Computed values

α-CdSO₄ (Pmn2₁, No. 31) by r2SCAN meta-GGA -> bulk elastic modulus 70 GPa
InAl₃Sb₂As₂ (Cm, No. 8) by HSE06 hybrid DFT -> calculated smallest direct gap 0.596 eV, direction-averaged hole mass mh (harmonic mean) 0.189 m_0
La2P (I41/amd) by GAM -> ΔHf -0.58 eV atom⁻¹
chalcopyrite CuAlS₂ (I4̄2d, No. 122), at p = 8 GPa by DFT (PBEsol) -> volume change -7.167 %
MoAlB₄ (Immm, No. 71) by DFT (PBEsol) -> vL (polycrystal) 9.369 km/s, vt (polycrystal) 5.526 km/s, elastic-constant Debye temperature TD 894.0 K
AlSn₃Cu₂ (Fmm2, No. 42), -3.6% strain applied along the [010] axis by MACE-MPA-0 (machine-learned potential) -> energy relative to the unstrained structure 4.196 meV/atom, σ (uniaxial, tension positive) -1.853 GPa
HfTiMnRh (P4mm, No. 99) by DFT (PBEsol) -> ΔHf -0.59 eV atom⁻¹
YZn₃Co₂ (Cmmm, No. 65) by PBEsol+DMFT -> largest screened d-shell local moment in the paramagnetic phase 0.562 μ_B, maximum short-time (τ = 0) d-shell moment 1.467 μ_B, m*/m_band 1.896